Computed values

Ag3FeV2O8 (No. 15) / r²SCAN+U and HSE06 / highest infrared-active longitudinal optical mode frequency 913 1/cm